DFT results

## Hf2ZrS3Se3 (P31m), sheet, 3 layers
r²SCAN results
remark: doubtful
ionization potential: 6.17 eV

## (1 1 0)-oriented HgBaKSb surface (F-43m), slab thickness = 11.6 Å
N12-SX results
electron affinity: 1.78 eV

## ZnCd5S4Se2 (P3m1), neutral Zn_Se (site 1 of 2), 36-site supercell, all Δμ = 0 relative to the elemental phases
vdW-DF3-opt2 results
remark: doubtful: it includes the strain energy of another functional's geometry
formation energy: 2.97 eV

## Nb4GaC2P (P-6m2), (11-20) surface, 4.8 Å film
optB88-vdW results
density of states within about 0.2 eV of the Fermi level: 0.629 states/eV per atom

## ordered YPt2Ge1.5Si0.5 (P-4m2), neutral H_i, 30-site supercell
HSE06 results
density of states within about 0.4 eV of the Fermi level: 0.301 states/eV per atom

## Au4Pd3Sc2 (C2/m)
mBEEF results
density of states within about 0.4 eV of the Fermi level: 0.443 states/eV per atom

## (1 0 0)-oriented SnCuAg2Se4 surface (I-4), slab thickness = 11.7 Å
GGA-PBEsol results
surface energy: 0.49 J/m²

## HfIr6Si4 (P-6m2), neutral Hf-on-Ir antisite (11-fold site), 33-atom cell, from the pure elements
PET-OMat-S (machine-learned potential) results
formation energy: 0.12 eV

## VPd2Cu (P4/mmm)
GGA-PBEsol results
elastic constant C33: 267.6 GPa
elastic constant C44: 111.9 GPa
Poisson's ratio (Hill average): 0.320
longitudinal speed of sound in a polycrystal: 5.510 km/s
transverse speed of sound in a polycrystal: 2.836 km/s
elastic Debye temperature: 398.8 K

## ZrHf2S2Se4, neutral V_Hf in a sheet, 27-site supercell
HISS results
remark: doubtful: the cell, or its vacuum, may be too small for this result
calculated widest gap near the Fermi level: 1.572 eV

## Cd4Zn2Se3STe2 (Cm)
Stillinger-Weber (force field) results
shear modulus (Hill average): 27.53 GPa
Young's modulus (Hill average): 71.26 GPa
highest zone-centre vibration of the computed cell: 386.7 cm⁻¹
energy of mixing from Cd2ZnS2Te and Cd2ZnSe2Te in the P3m1 structure: 2.622 meV/atom
Poisson's ratio (Hill average): 0.294
longitudinal speed of sound in a polycrystal: 4.098 km/s

## ordered W0.5Mo0.5Pt2 (P4/mmm)
GGA-PBEsol results
remark: without LO-TO splitting
highest zone-center phonon frequency: 241 cm⁻¹

## Sn2CdPbTe4 (P2/m), Sb_Pb, 1 in every 4 substituted
HSE06 results
calculated gap between filled and empty levels: 0.000 eV

## Na2HgSnSe4 (I-42m)
HLE17 results
calculated band gap: 1.78 eV

## YbRu2Ge2 (I4/mmm), (100) surface, 10.5 Å film
r²SCAN results
work function: 4.32 eV

## (1 0 0)-oriented GaPt8 surface (I4/mmm), slab thickness = 8.3 Å
HSE06 results
calculated band gap: 0.00 eV

## Mo10B4AsP (I422)
r²SCAN+SOC results
volume: 12.6 Å³ per atom

## AgIrBa2C (P4/mmm), neutral V_Ir, 30-site supercell, all Δμ = 0 relative to the elemental phases
r²SCAN results
formation energy: 3.41 eV

## (1 0 1)-oriented MnK2Cl4Br2 surface (I4/mmm), slab thickness = 17.0 Å
HSE06 results
ionization potential: 7.27 eV

## Ni3Sr2 (Immm)
BLYP results
density of states within about 0.2 eV of the Fermi level: 0.723 states/eV per atom

## (1 1 0)-oriented SnFeMn2 surface (F-43m), slab thickness = 6.3 Å
r²SCAN results
density of states within about 0.2 eV of the Fermi level: 0.506 states/eV per atom
spin polarisation near the Fermi level: -11.26 %
largest spin moment on one atom: 4.081 μB

## (11-20)-oriented ordered Hf0.5Ti0.5N surface (P6_3/mmc), slab thickness = 6.1 Å
GGA-PBEsol results
surface energy: 2.88 J/m²

## antimony trisulfide (Sb2S3) (P2_1/m)
r²SCAN+D3(BJ) results
lattice constant a: 7.887 Å
lattice constant b: 3.825 Å
lattice constant c: 8.345 Å
density: 4.491 g/cm³
mean distance to the nearest neighbour: 2.532 Å
β of the conventional cell: 93.78 °
experiment: Sb2S3 (black, Pnma): density 4.6 g/cm³ (298 K)

## (1 1 0)-oriented AuZr surface (P4/nmm), slab thickness = 12.4 Å
HSE06 results
density of states within about 0.2 eV of the Fermi level: 0.554 states/eV per atom